Q: What does r²SCAN give for an Na atom dissolved interstitially in amorphous Nb₂O₅ (charge +1, mean over cells) (remark: a learned potential made the glass)?
A: The Bader net charge q_B of Na at the top of the migration barrier is 0.88 e, the N↑ − N↓ at the saddle point of migration is 0 μB, the d_NN(Na) at the migration transition state is 2.13 Å and the E_strain of the glass (transition state of migration) is 0.74 eV.

Q: What does rev-vdW-DF2//r2SCAN+rVV10 give for the reaction Mo(NtBu)2(NMe2)2 → Mo(NtBu)2(NMe2)* + NMe2* (Mo(NtBu)2(NMe2)2 = bis(tert-butylimido)bis(dimethylamido)molybdenum) at a full inhibitor layer of aniline (bound by aniline → C6H6N* + ½ H2; 2.6 per nm²), less one molecule per cell, on clean Mo(110) (1.54 nm² cell) (remark: not checked against measurements; an unconfirmed saddle)?
A: The saddle-point energy relative to the isolated reactants is -0.41 eV, the activation barrier relative to the adsorbed state is 0.49 eV and the TS energy on the inhibited surface relative to that on the uninhibited surface, each at its best site is 3.60 eV.

Task: estimate the ωB97X-D3(BJ) result for the gas-phase insertion reaction of SiCl₂ with SiCl(CH₃)₃ giving CH₃SiCl(CH₃)SiCl₂CH₃.
Answer: Δ_rS(298 K, 1 bar) -155.7 J/(mol K) and zero-point energy correction to the reaction enthalpy 6.0 kJ mol⁻¹

Q: What does LAK on r2SCAN geometries give for an O atom (bonded to 1 In and 2 Ga; 2.93 Å from the defect) at interstitial H (charge -1; as a hydroxyl; nearest metals Ga at 2.6 Å, In at 2.6 Å, In at 2.6 Å, In at 2.7 Å and In at 3.2 Å) in amorphous ternary oxide containing indium and gallium in a mole ratio of 1 to 1 (remark: such values missed their lab check; a learned potential made the glass; it may ionize in a larger cell; metals trap two of the electrons, and in HSE06 such forms are almost never as stable as charge +1)?
A: The C_Q(¹⁷O) is 5.48 MHz.